formula  symmetry  method  remark  formation energy from the elements [eV/atom]
Ba<sub>3</sub>ZrTi<sub>2</sub>O<sub>9</sub>  P-3m1, no. 164  PBE  doubtful: it includes the strain energy of another functional's geometry  -3.1
PbGeAs2  R3m  PBE+D3(BJ)  -  0.2